Computed values

Crystal, Space group, Case, Theory, Remark, Electron effective mass [electron masses], experiment
trigonal ordered Cd0.5Zn0.5S, "P3m1, no. 156", "ε_biax = +4.5% in the (11-20) plane, all other strains zero", PBEsol, -, 0.12, -
trigonal ScGa5N6, "P3m1, no. 156", -, PBEsol, -, 0.19, -
shcherbinaite (V2O5), -, "ε_biax = -3.6% in the (001) plane, all other strains zero", r2SCAN, -, 3.61, -
monoclinic ordered PbSe0.5Te0.5, "Pm, no. 6", ε_biax = +3% in the (010) plane, MS2, -, 0.23, -
monoclinic ordered Ga0.625Al0.375N, "Cm, no. 8", "uniaxial [001] strain of +1.5%, laterally clamped", GLLB-SC, -, 0.24, -
trigonal AlGa2N3, "P3m1, no. 156", -, LDA, -, 0.25, -
monoclinic ZnCd6S7, "Cm, no. 8", -, PBEsol, -, 0.12, -
monoclinic SnAg3P7, "P21/m, no. 11", ε_biax = +2% in the (001) plane, PBEsol, -, 0.36, -
rhombohedral AgScO2, "R3m, no. 160", -, PBE, -, 0.43, -
BaSrF4, P4/mmm, -, PBE, -, 0.56, -
hexagonal SrKCO3F, "P-6m2, no. 187", using the KCaCO3F cell parameters, vdW-DF-cx, -, 0.61, -
Ga2AlBAs4, Pm, "+1.5% uniaxial strain along [100], other dimensions held", revPBE+D3(BJ), -, 0.19, -
GaNO4, I-4, -, PBEsol, -, 0.56, -
rhombohedral ordered Sn1.5Ge1.5N4, "R3, no. 146", ε_biax = -0.8% in the (0001) plane, PBE, -, 0.13, -
In3GaSe3S, P3m1, +3% biaxial strain in the (0001) plane, r2SCAN+rVV10, -, 0.08, -
cubic AlLaO3, -, -, LDA, -, 0.51, -
monoclinic Mo2W2S3Te5, "Pm, no. 6", -, rev-vdW-DF2, doubtful: the gap is so narrow that the bands may be inverted, 0.55, -
trigonal SnTiS4, "P3m1, no. 156", at a pressure of 1.5 GPa, GLLB-SC, -, 0.73, -
orthorhombic ordered Sn0.5Ge0.1Si0.4, "Imm2, no. 44", -, WC, -, 0.13, -
Ga4Al3As7, R3m, -, LDA, -, 0.05, -
rock-salt RbCl, "Fm-3m, no. 225", -, PBE+D3(BJ), -, 0.43, "electron mass = 1.03 m_e (polaron mass, cyclotron resonance)"
monoclinic ordered Sn0.5Si0.5Se2, "C2, no. 5", -, PBE, -, 0.48, -
monoclinic In2GeSiO7, "Cm, no. 8", ε_biax = +3.6% in the (001) plane, PBE, -, 0.27, -
monoclinic LiCaHSnO4, "P21, no. 4", -, PBE+D3(BJ), -, 0.46, -